Computed values

amorphous HfO2 with 6.7 OH per nm², C atom (bonded to 3 H and Al; C-Al 1.96 Å) of intact adsorbed AlMe2Cl, coverage 0.84 per nm² by PBEsol ΔSCF on r²SCAN+rVV10 geometries (remark: its lab check passed, but had no case like this; one small patch, and a learned potential made the glass) → EB(C 1s) (adsorbate-free surface E_vac = 0, calibrated to one experimental line) 287.58 eV
(001)-oriented fcc Rh/fcc Ir bimetallic interface, layers bottom-up, max. strain 0.6%, close-packed directions parallel by r²SCAN + Landauer transport (remark: this method missed its lab check; an idealized interface) → areal resistance 0.0678 fΩ m², mean electron reflection probability for incidence from the lower Rh 18.3 %, 1 − T̄ for electrons incident from the upper Ir (T̄ = mean transmission probability) 7.48 %, areal Landauer conductance 1.904 ×10¹⁵ S/m²
bare (111) face of copper, reaction CF3C2H4SH → C3H4F3S* + H* (by C-H scission), lateral cell area: 0.88 nm² by r²SCAN+rVV10 → transition-state Bader charge of the reacting Cu atom 0.16 e, transition-state Bader charge of the reacting C atom -0.11 e, transition-state Bader charge of the reacting H atom -0.10 e
the gas-phase dissociative ionization e⁻ + GeCl(OH)3 → GeCl(OH)2⁺ + OH + 2 e⁻ by CCSD(T)//ωB97X-D3(BJ) (remark: not checked against measurements) → 0 K thermochemical threshold energy 12.40 eV
cubic nickel disilicide (Fm3̄m), Ni-rich by 0.2 at.% by RPBE + transition-state theory with r²SCAN vibrations (remark: the same calculation in r2SCAN missed its lab check on diffusion in compounds; which defect holds an off-stoichiometry is unsure; leaves out a mechanism that could be faster) → Arrhenius activation energy of the Ni net-transport diffusion coefficient (not the tracer one) at 300 °C 1.74 eV, log₁₀(D / cm² s⁻¹) for net Ni transport at 100 °C (non-tracer) -29.1, log₁₀(D / cm² s⁻¹) for net Ni transport at 300 °C (non-tracer) -20.9, log₁₀(D / cm² s⁻¹) for net Ni transport at 400 °C (non-tracer) -18.6
zinc selenide, H interstitial defect (Hᵢ) by G0W0 from r²SCAN + r²SCAN relaxation energies (remark: the host's gap may be too narrow; not converged with the cell's size; not checked against measurements) → (+/-) thermodynamic transition level above the valence band edge 1.88 eV
ZnEt2 adsorbed on bare wurtzite ZnO(10-10), coverage 0.54 per nm², reacted: split into ZnC2H5 (on O) and C2H5 (on Zn), 1 Zn-C bond opened by r²SCAN+rVV10 (remark: not checked against measurements; other products may be lower) → reactive chemisorption energy, gas-phase reference (negative = exothermic) -1.87 eV
the aqueous oxidation of the Si-H bond of Si(SiH3)2(OH)-H (a cluster model of silicon) by H2O2, 3 further explicit waters, etchant at 1 mol/L, multistep oxidation by ωB97M-V/C-PCM//B3LYP-D4 (remark: this method missed its lab check; the change with temperature is unreliable; probably too high, as this functional overestimates saddles with a long O-O bond) → log10 of the Eyring rate constant per bond (s⁻¹) at 80 °C and 1 M etchant -8.0
a-InGaO (In:Ga = 2:1), In atom (with a share of the trapped electrons; neighbours O at 2.05, 2.14, 2.18 and 2.20 Å; nearest metal In at 2.78 Å; 4.86 Å from the defect) at interstitial H (charge -1; as a hydroxyl; nearest metals Ga at 2.4 Å, In at 2.5 Å, Ga at 2.6 Å, In at 2.6 Å and In at 2.7 Å) by r²SCAN (remark: not checked against measurements; a learned potential made the glass; metals trap two of the electrons, and in HSE06 such forms are almost never as stable as charge +1; without the cell's charged background, about 0.2 eV higher per unit of positive charge; with the core hole its sign may differ) → initial-state ΔBE(In 1s) vs. the In mean in the defect-free film -0.14 eV, initial-state In 1s core-level shift (CLS) from the same atom's binding energy in the pristine structure 0.18 eV
peroxide defect (q = +2) formed by hole self-trapping in amorphous In-Zn oxide with In:Zn = 1:5, mean value for sites at the upper edge of the valence band by HSE (remark: a learned potential made the glass; not checked against measurements, and a related check on crystals missed) → (2+/0) thermodynamic transition level below the conduction band edge 1.40 eV, (2+/0) thermodynamic transition level above the valence band edge 0.64 eV
indium arsenide, P substituting for In (PIn), [defect] = 1×10²⁰ cm⁻³, q = +2, ignoring scattering from mobile carriers by HSE06 (partly with r²SCAN force constants) + T-matrix and Boltzmann transport (remark: the same calculation in r2SCAN missed its lab check on dopants that give free carriers; the defect's scattering is probably a little low) → 300 K lattice thermal conductivity with phonon MFPs boundary-limited to 20 nm 2.75 W m⁻¹ K⁻¹, 300 K lattice thermal conductivity with phonon MFPs boundary-limited to 100 nm 5.64 W m⁻¹ K⁻¹, 300 K lattice thermal conductivity with phonon MFPs boundary-limited to 1000 nm 11.6 W m⁻¹ K⁻¹
hcp Ru asymmetric 64° GB (8 9̄ 1 12)/(3 2 5̄ 1̄8) with interstitial C, rank 1 among 106 sites, lowest MLIP energy first, solute density 0.8 nm⁻² by PBEsol + Landauer transport (remark: the same calculation in r2SCAN missed its lab check on pure metals' clean boundaries) → increase in resistance-area product over the clean boundary 0.018 fΩ m², areal resistance 0.709 fΩ m², average reflection probability R for electrons incident from the (8 9̄ 1 12) grain 54.0 %, average reflection probability R for electrons incident from the (3 2 5̄ 1̄8) grain 55.8 %, areal Landauer conductance 0.7742 ×10¹⁵ S/m²
[Ge(C₂O₄)(OH)₄]2- in aqueous media, octahedral, singlet, ligand bound by 2 carboxyl O; ligand, in any protonation state: oxalate by B3LYP-D4/C-PCM with no outer waters → highest ν_harm 3808 cm^-1
quartz (silica) (P3₂21), P substituting for Si (PSi), μ_tot(q = 0) = 1 μB, μ_tot(q = -1) = 0 μB, q = -1 in a metastable atomic configuration by r²SCAN (remark: one charge is never the lowest (negative U); such values missed their lab check) → free-to-bound emission linewidth at 0 K (hole capture in charge state -1) 0.74 eV
gaseous W(CO)4(SMe2)⁺, cation of: tetracarbonyl(dimethyl sulfide)tungsten by ωB97M-V//ωB97X-D3(BJ) → spin degeneracy of the electronic ground state 2
alpha-Al2O3 (R-3c), Mg on Al's site, charge -1, no free-carrier scattering, 1e20 defects/cm³ by HSE06 (partly with r²SCAN force constants) + T-matrix and Boltzmann transport (remark: the same calculation in r2SCAN missed its lab check on dopants that give free carriers; the defect's scattering is probably a little low) → average phonon-defect scattering rate at 2 THz 0.043 ns⁻¹, average phonon-defect scattering rate at 3 THz 0.22 ns⁻¹, average phonon-defect scattering rate at 4 THz 0.76 ns⁻¹, average phonon-defect scattering rate at 6 THz 5.9 ns⁻¹, average phonon-defect scattering rate at 8 THz 23 ns⁻¹, average phonon-defect scattering rate at 12 THz 62 ns⁻¹